(0001) face of ruthenium with 25% of its hcp hollows filled by oxygen in a 2×2 superstructure, C atom (bonded to 3 H and N; one of 3 alike) of intact adsorbed NMe3, 0.99 nm⁻² coverage / RPBE ΔSCF on r2SCAN+rVV10 geometries (remark: its lab check passed, but had no case like this) / C 1s core-electron binding energy (CEBE) from E_F on a scale anchored to one measured line: 285.33 eV
α-cristobalite SiO2(101) with 4.9 single silanols per nm², C atom (in C8H23HfN4; bonded to 3 H and N; C-N 1.47 Å; one of 2 alike) of the adsorbed product of the step O-Hf(NEtMe)3* + Me2NNH2 → O-Hf(NEtMe)2(NHNMe2)* + HNEtMe (earlier: Hf(NEtMe)4 binds at O-H and loses NEtMe as HNEtMe), coverage 0.61 per nm² / HSE06 ΔSCF on r2SCAN+rVV10 geometries (remark: its lab check passed, but had no case like this; the product may have lower forms) / C 1s XPS binding energy referred to the vacuum level of the surface before adsorption and calibrated to a single measured peak: 291.24 eV